First-principles data

Calculations on the Si_B defect in zinc-blende BAs (charge state +1, free-carrier scattering neglected) with HSE06 (partly with r²SCAN force constants) + T-matrix and Boltzmann transport (remark: the same calculation in r2SCAN missed its lab check on dopants that give free carriers) yield a lattice thermal conductivity at 300 K for a defect concentration of 1 × 10¹⁷ cm⁻³ of 1610 W/mK, a lattice thermal conductivity at 300 K for a defect concentration of 1 × 10¹⁸ cm⁻³ of 1470 W/mK, a phonon thermal conductivity at 300 K and a defect density of 1 × 10¹⁹ cm⁻³ of 891 W/mK, a lattice thermal conductivity κL (300 K, 1e20 defects/cm³) of 311 W/mK and a lattice part of the thermal conductivity at 300 K with 1 × 10²¹ defects per cm³ of 110 W/mK.

With PBEsol (partly with r²SCAN force constants) + T-matrix and Boltzmann transport, we obtain for the Hf_Ge defect in rutile GeO2 [P4_2/mnm, no. 136] (defect conc. 1E20/cm³, charge 0) (remark: the same calculation in r2SCAN missed its lab check) a 300 K lattice thermal conductivity k⊥c of 27.3 W/mK and a lattice contribution to the thermal conductivity in the c direction at 300 K of 43.2 W/mK.

Calculations on Sb on Ga's site in zinc-blende GaAs [F-43m] (charge +1, 1 unpaired electron, no free-carrier scattering, 1e20 defects/cm³) with r²SCAN + T-matrix and Boltzmann transport (remark: this method missed its lab check on dopants that give free carriers; leaves out scattering by the defect's spin or reorientation) yield a lattice thermal conductivity κL at 300 K in the mass-only approximation for defect scattering of 35.0 W/mK.

With r²SCAN + T-matrix and Boltzmann transport, we obtain for the As_Ga defect in zinc-blende GaP (1E20 defects/cc, defect charge +2, free-carrier scattering off) (remark: this method missed its lab check on dopants that give free carriers; the defect's scattering is probably a little low) a lattice thermal conductivity (T = 300 K, boundary mean free path Λb = 20 nm) of 7.05 W/mK, a lattice thermal conductivity (T = 300 K, boundary mean free path Λb = 100 nm) of 17.9 W/mK and a lattice thermal conductivity (T = 300 K, boundary mean free path Λb = 1000 nm) of 45.0 W/mK.

Calculations on the P_In defect in wurtzite InN [P6_3mc, no. 186] (defects of charge +2, no scattering by free electrons or holes, mean over crystal directions) with HSE06 (partly with r²SCAN force constants) + T-matrix and Boltzmann transport (remark: the same calculation in r2SCAN missed its lab check on dopants that give free carriers; the defect's scattering is probably a little low) yield a lattice thermal conductivity at 300 K for a defect concentration of 1 × 10¹⁷ cm⁻³ of 132 W/mK, a lattice thermal conductivity at 300 K for a defect concentration of 1 × 10¹⁸ cm⁻³ of 128 W/mK, a phonon thermal conductivity at 300 K and a defect density of 1 × 10¹⁹ cm⁻³ of 106 W/mK, a lattice thermal conductivity κL (300 K, 1e20 defects/cm³) of 60.2 W/mK and a lattice part of the thermal conductivity at 300 K with 1 × 10²¹ defects per cm³ of 24.4 W/mK.

With HSE06 (partly with r²SCAN force constants) + T-matrix and Boltzmann transport, we obtain for the Bi_Mg defect in cubic MgO [Fm-3m, no. 225] (charge state +1, free-carrier scattering neglected) (remark: the same calculation in r2SCAN missed its lab check on dopants that give free carriers; the defect's scattering is probably a little low) a lattice thermal conductivity at 300 K for a defect concentration of 1 × 10¹⁷ cm⁻³ of 54.8 W/mK, a lattice thermal conductivity at 300 K for a defect concentration of 1 × 10¹⁸ cm⁻³ of 54.2 W/mK, a phonon thermal conductivity at 300 K and a defect density of 1 × 10¹⁹ cm⁻³ of 49.8 W/mK, a lattice thermal conductivity κL (300 K, 1e20 defects/cm³) of 32.8 W/mK and a lattice part of the thermal conductivity at 300 K with 1 × 10²¹ defects per cm³ of 11.2 W/mK.

With HSE06 (partly with r²SCAN force constants) + T-matrix and Boltzmann transport, we obtain for the F_C defect in 4H-SiC [P6_3mc, no. 186] (4H, C(h) site, q = +1, F off-center, no phonon–carrier scattering, defect density 1e20 cm⁻³, orientational average) (remark: the same calculation in r2SCAN missed its lab check on dopants that give free carriers; the defect's scattering is probably a little low; from a small supercell, whose images affect the defect strongly) a lattice thermal conductivity at 300 K with defect scattering from force-constant changes only of 177 W/mK.

Calculations on the F_N defect in cubic BN [F-43m, no. 216] (1E20 defects/cc, defect charge +2, free-carrier scattering off) with HSE06 (partly with r²SCAN force constants) + T-matrix and Boltzmann transport (remark: the same calculation in r2SCAN missed its lab check on dopants that give free carriers; the defect's scattering is probably a little low) yield a lattice thermal conductivity (T = 300 K, boundary mean free path Λb = 20 nm) of 59.1 W/mK, a lattice thermal conductivity (T = 300 K, boundary mean free path Λb = 100 nm) of 153 W/mK and a lattice thermal conductivity (T = 300 K, boundary mean free path Λb = 1000 nm) of 295 W/mK.

Calculations on K on C's site in C [Fd-3m] (charge +1, 2 unpaired electrons, no free-carrier scattering) with PBEsol (partly with r²SCAN force constants) + T-matrix and Boltzmann transport (remark: the same calculation in r2SCAN missed its lab check on dopants that give free carriers; leaves out scattering by the defect's spin or reorientation; rough, as it's largely extrapolated to long waves; from a small supercell, whose images affect the defect strongly; rough, as it relaxed to another structure than r2SCAN's; that move may be an artifact of one k-point; rough, as its distortion may be an artifact of one k-point) yield a lattice part of the thermal conductivity at 300 K with 1 × 10²¹ defects per cm³ of 159 W/mK.

With HSE06 (partly with r²SCAN force constants) + T-matrix and Boltzmann transport, we obtain for the Ta_Al defect in α-Al2O3 (defects of charge +2 at 1×10²⁰ cm⁻³, no scattering by free electrons or holes, mean over crystal directions) (remark: the same calculation in r2SCAN missed its lab check on dopants that give free carriers; the defect's scattering is probably a little low; may not be converged in the phonon mesh) a lattice thermal conductivity at 300 K with defect scattering from force-constant changes only of 31.5 W/mK.

With PBEsol (partly with r²SCAN force constants) + T-matrix and Boltzmann transport, we obtain for B on As's site in zinc-blende AlAs [F-43m] (charge -2, no free-carrier scattering, 1e20 defects/cm³) (remark: the same calculation in r2SCAN missed its lab check on dopants that give free carriers) a lattice thermal conductivity κL at 300 K in the mass-only approximation for defect scattering of 46.8 W/mK.

Calculations on the P_Be defect in wurtzite BeO [P6_3mc, no. 186] (defects of charge +3 at 1×10²⁰ cm⁻³, no scattering by free electrons or holes, mean over crystal directions) with HSE06 (partly with r²SCAN force constants) + T-matrix and Boltzmann transport (remark: the same calculation in r2SCAN missed its lab check on dopants that give free carriers; from a small supercell, whose images affect the defect strongly; the force constants are rough) yield a lattice thermal conductivity κL at 300 K in the mass-only approximation for defect scattering of 236 W/mK.

With PBEsol (partly with r²SCAN force constants) + T-matrix and Boltzmann transport, we obtain for the Bi_Ge defect in zinc-blende GeSi (ordered host, 1×10²⁰ defects per cm³ in charge state +1, excluding free-carrier scattering) (remark: the same calculation in r2SCAN missed its lab check on dopants that give free carriers; the real, disordered material conducts heat much less well) a lattice thermal conductivity κL at 300 K in the mass-only approximation for defect scattering of 42.3 W/mK and a lattice thermal conductivity at 300 K with defect scattering from force-constant changes only of 89.0 W/mK.

With HSE06 (partly with r²SCAN force constants) + T-matrix and Boltzmann transport, we obtain for Sb on Si's site in beta-Si3N4 [P63/m] (charge -1, Sb relaxed off the site, like an interstitial beside a vacancy, no free-carrier scattering, 1e20 defects/cm³, averaged over directions) (remark: the same calculation in r2SCAN missed its lab check on dopants that give free carriers; the defect's scattering is probably a little low; this method makes the pure crystal's conductivity far too high) a lattice thermal conductivity (T = 300 K, boundary mean free path Λb = 20 nm) of 16.2 W/mK, a lattice thermal conductivity (T = 300 K, boundary mean free path Λb = 100 nm) of 27.8 W/mK and a lattice thermal conductivity (T = 300 K, boundary mean free path Λb = 1000 nm) of 41.4 W/mK.

Calculations on interstitial Mo in wurtzite AlN [P63mc] (neutral, 1e20 defects/cm³, averaged over directions) with HSE06 (partly with r²SCAN force constants) + T-matrix and Boltzmann transport (remark: the same calculation in r2SCAN missed its lab check; from a small supercell, whose images affect the defect strongly) yield a lattice thermal conductivity (T = 300 K, boundary mean free path Λb = 20 nm) of 24.3 W/mK, a lattice thermal conductivity (T = 300 K, boundary mean free path Λb = 100 nm) of 45.6 W/mK and a lattice thermal conductivity (T = 300 K, boundary mean free path Λb = 1000 nm) of 74.2 W/mK.

With r²SCAN + T-matrix and Boltzmann transport, we obtain for the O_As defect in zinc-blende InAs (1E20 defects/cc, defect charge +1, free-carrier scattering off) (remark: this method missed its lab check on dopants that give free carriers; the defect's scattering is probably a little low; the host's gap nearly or wholly closes in this functional; rough, as an atom is too loosely held to be harmonic) a lattice thermal conductivity at 300 K with defect scattering from force-constant changes only of 8.41 W/mK.